Computed values

rhombohedral arsenous iodide [R-3] | LAK | CBM effective mass 0.68 mₑ
monoclinic In3SbS2Se4 [Cm], +1.5% uniaxial strain along [100], other dimensions held | PBE+D3(BJ) | CBM effective mass 0.13 mₑ
tetragonal NaLiAsPN4 [I-4] | GGA-PBEsol | CBM effective mass 0.52 mₑ
cubic zirconium(IV) oxide [Fm-3m], at 2.5 GPa | mBJ | CBM effective mass 1.05 mₑ
NaLiGa2Se4 [C2221] | GGA-PBE | CBM effective mass 0.26 mₑ
rhombohedral K4AlTaCl12 (potassium aluminum tantalum chloride) [R-3m], +2.4% biaxial strain in the (10-10) plane | AM05 (remark: doubtful) | CBM effective mass 1.76 mₑ
trigonal B3AlN2P2 [P3m1] | r²SCAN (remark: doubtful) | CBM effective mass 0.32 mₑ
rhombohedral sodium indate [R-3m], -1% uniaxial strain along [11-20] | LAK | CBM effective mass 0.30 mₑ
orthorhombic HgGeSe2 [Pmn21], +2.4% biaxial strain in the (001) plane | GGA-PBEsol | CBM effective mass 0.24 mₑ
Mg3CdZn2Se6 [P3m1] | GGA-PBE | CBM effective mass 0.13 mₑ
NaCl-type rubidium hydride, -2% biaxial strain in the (001) plane | DFT-LDA | CBM effective mass 0.44 mₑ
cubic Mg2PbZrO6 (magnesium lead zirconium oxide) [Fm-3m] | GGA-PBE | CBM effective mass 0.23 mₑ
rhombohedral Li2TaVO6 (lithium tantalum vanadium oxide) [R3] | GGA-PBEsol (remark: doubtful) | CBM effective mass 2.02 mₑ
MgMoO4 [I41/amd] | TPSS | CBM effective mass 1.56 mₑ
rhombohedral ordered Cs0.5Li0.5NbO3 [R32] | GGA-PBEsol | CBM effective mass 0.39 mₑ
WMoTe4 [P-6m2] | optB88-vdW (remark: doubtful) | CBM effective mass 0.53 mₑ